{"compound": "amorphous SiO2 with 4.1×10¹⁴ OH/cm²", "system": "MoCl5 adsorbed on a full inhibitor layer of butylphosphonic acid (bound by BuPO3H2 + OH* → PC4H10O3* + H2O; 3.4 per nm²), surface cell area 1.45 nm²", "method": "transition-state theory on optB88-vdW//r2SCAN+rVV10", "remark": "not checked against measurements; one patch of a glass that a learned potential made; the slab has a lower form; with estimated vibrations", "Arrhenius parameter Ea of molecular desorption at 400 °C [eV]": 0.71, "log10 of the molecular desorption rate constant in s⁻¹ at 250 °C": 9.7, "log10 of the molecular desorption rate constant in s⁻¹ at 400 °C": 11.2, "log10 of the molecular desorption rate constant in s⁻¹ at 550 °C": 12.2}